Simulation summary

Q: What does PBEsol ΔSCF on r2SCAN+rVV10 geometries give for a C atom (in C2H6HfO2; bonded to 3 H and O; 0.9 Å above the adsorbate-free surface's top heavy atom) of the adsorbed product of the step O-H* + O-Hf(OMe)3* → (O)2Hf(OMe)2* + MeOH (earlier: Hf(OMe)4 monomer binds at O-H and loses OMe as MeOH) on amorphous SiO2 surface with OH at an areal density of 4.1 nm⁻² (coverage 0.69 per nm²) (remark: its lab check passed, but had no case like this; one small patch, and a learned potential made the glass; the surface is metastable, as it has a lower form; the product may have lower forms)?
A: The core-level C 1s binding energy (from the vacuum level of the adsorbate-free surface, calibrated to one measured line) is 292.49 eV.